Simulation summary

1. Al adatom on Al/Ta-terminated D022 Al3Ta(112), bulk-truncated surface: r2SCAN + transition-state theory with r2SCAN vibrations (remark: this method missed its lab check on pure metals' adatoms; uses lower magnetic states in which it wasn't relaxed) log10 of the defect's own diffusion coefficient in cm²/s at 300 °C (across [11-1]) -6.3, log10 of the surface mass-transport diffusivity δD in cm³/s at 100 °C (across [11-1], stoichiometric crystal) -24.7, log10 of the surface mass-transport diffusivity δD in cm³/s at 300 °C (across [11-1], stoichiometric crystal) -19.5, log10 of the surface mass-transport diffusivity δD in cm³/s at 400 °C (across [11-1], stoichiometric crystal) -18.1
2. Ti(CH3NCH2)(N(CH3)2)3 adsorbed on Si-terminated TiSi(210) (axes b < c < a): rev-vdW-DF2 longest Ti-N bond length within the adsorbate 2.19 Å, longest C-N bond length within the adsorbate 1.48 Å
3. a free-standing (001) film of 6 cation layers cut from polar orthorhombic (Pca21) ZrO2, polar axis c, with 1 × (O²⁻ added on the positive face and O²⁻ taken off on the negative face) per 27 Å² cell, faces named by its polarization as cut: r2SCAN+rVV10 (remark: not checked against measurements; the film left that phase as it relaxed, and what it became depends on the search) mean cation Bader charge in cation layer 1 (counted from the polarization's positive face) 2.58 e, mean cation Bader charge in cation layer 2 (counted from the polarization's positive face) 2.67 e, mean cation Bader charge in cation layer 3 (counted from the polarization's positive face) 2.67 e, mean cation Bader charge in cation layer 4 (counted from the polarization's positive face) 2.67 e, mean cation Bader charge in cation layer 5 (counted from the polarization's positive face) 2.67 e, mean cation Bader charge in cation layer 6 (counted from the polarization's positive face) 2.60 e
4. hexagonal AlTi2N (P6_3/mmc), H bound to the Ti vacancy, H with 1 Al and 2 Ti neighbors: DFT (r2SCAN) (remark: not checked against measurements) binding energy of interstitial H to the vacancy (positive if they attract, without zero-point energy) 0.39 eV, binding energy of interstitial H to the vacancy (positive if they attract, with zero-point energy) 0.36 eV
5. rhombohedral Al2O3 (R-3c), cleavage fracture on (11-20) planes, corundum structure, cleaved between layers 0.54 Å apart, both surfaces O-terminated: HSE06 on r2SCAN geometries (remark: not checked against measurements) relaxed work of separation (both faces together, in the 1×1 cell) 4.24 J/m²
6. CH2C(CH2)NH adsorbed on the Al-terminated θ-CuAl2(001) surface: optB88-vdW//rev-vdW-DF2 (remark: the same calculation in rev-vdW-DF2 missed its lab check; the surface itself rearranges) formation energy (against CH4(g), NH3(g) and H2(g)) 1.48 eV
7. low-density a-InGaZnO4 (ρ = 5.53 g/cm³), O atom (neighbours Ga at 1.94 Å (which has 3 O), Ga at 1.94 Å (4 O), Zn at 2.17 Å (4 O), In at 2.27 Å (4 O); 2.7 Å from the defect) at an O vacancy holding one H (charge +1; as H on metal; the missing O was bonded to 1 In and 2 Ga; nearest metals Ga at 1.8 Å, Ga at 1.8 Å, In at 2.2 Å, Zn at 3.4 Å and In at 3.4 Å): DFT (r2SCAN) (remark: such values missed their lab check; a learned potential made the glass) quadrupole coupling C_Q of ¹⁷O -3.09 MHz, field-gradient asymmetry η 0.60
8. B at the Σ9 (114)[1-10] symmetric tilt grain boundary in bcc W, interstitial solute, areal density 4.69 nm⁻²: PBEsol + Landauer transport (remark: the same calculation in r2SCAN missed its lab check on pure metals' clean boundaries; the functionals differ widely on the added resistance; may not be converged) specific resistance added to the clean boundary's 0.23 fΩ m², specific resistance 1.45 fΩ m², mean electron reflection probability 58.0 %, Landauer conductance per area 0.3994 ×10¹⁵ S/m²
9. Pt(CO)⁺ formation from gas-phase PtBr(CO) (e⁻ + PtBr(CO) → Pt(CO)⁺ + Br + 2e⁻): CCSD(T)//ωB97X-D3(BJ) (remark: not checked against measurements) thermochemical threshold energy at 0 K 11.78 eV
10. gaseous RhCp(CO)(CNMe), name: carbonyl(cyclopentadienyl)(methyl isocyanide)rhodium: r2SCAN-D4//ωB97X-D3(BJ) (remark: not checked against measurements) vertical ionization energy 6.70 eV, adiabatic ionization energy 6.59 eV, adiabatic electron affinity 0.42 eV, anion vertical detachment energy 1.34 eV
11. Ru–ring bond cleavage in Ru(cyclo[CH2CHCHCHCHCH])(CO)3* on Ru(10-15) to give adsorbed Ru(CO)3 and adsorbed cyclo[CH2CHCHCHCHCH]: r2SCAN+rVV10//rev-vdW-DF2 (remark: the same calculation in rev-vdW-DF2 missed its lab check) activation barrier from the adsorbed reactant 0.37 eV
12. gaseous In(O)Me⁺, doublet, cation of: methyloxoindium: ωB97X-D3(BJ) In-O distance 1.944 Å, In-C distance 2.077 Å, C-In-O angle 180 degrees